Formula; Symmetry; Theory; Result
AgAlAu5; P4/mmm; r2SCAN; "theoretical density 14.87 g cm⁻³; ΔE vs. competing phases 2 meV/atom; cohesive energy (E_coh) 3.54 eV per atom; total DOS at the Fermi energy 0.26 per eV per atom"
CdGa16Pb7Se16Te16; C2; PBEsol; "theoretical density 6.24 g cm⁻³; ΔE vs. competing phases 30 meV/atom"